Simulation summary

Calculations on the band of the O-H stretch of weakly hydrogen-bonded OH bonded to Si (3 modes per cell) at the reacting site after the step O-SiMe3* + SiCl4 → O-SiCl3* + SiMe3Cl (earlier: SiMe3(NMe2) binds at O-H and loses NMe2 as HNMe2) on SiO₂(101) (α-cristobalite, 4.9 single silanols/nm²) (lateral cell size 1.6 nm²) with PBEsol (remark: not checked against measurements; the product may have lower forms) yield an absolute IR intensity A per cell (E-field perpendicular to the surface) of 150 km/mol.

With PBEsol, we obtain for the band of the up-and-down vibration of H bonded to three Mo (mixed with the in-plane vibration of H bonded to three Mo; one mode per cell) at the reacting site after the step NH2* → NH* + H* (earlier: NH2 is adsorbed alone) on Mo(110) with no preadsorbed species (lateral cell size 1.1 nm²) (remark: not checked against measurements; the product may have lower forms) an absolute IR intensity A per cell (E-field perpendicular to the surface) of 0.7 km/mol.